Calculated properties

transition-state theory on ωB97M-V//r²SCAN+rVV10 run on a-HfO2 (6.7 OH/nm²), H2 adsorbed on a full inhibitor layer of butanethiol (bound by BuSH + OH* → C4H9S* + H2O; 3.3 per nm²), 1.19 nm² surface unit cell, gas-phase pressure of 10 Pa (remark: r2SCAN+rVV10 missed its lab check on layers' densities and losses; one patch of a glass that a learned potential made) finished: log10 of the equilibrium fractional coverage by the intact molecule at 250 °C, ignoring reactions = -7.9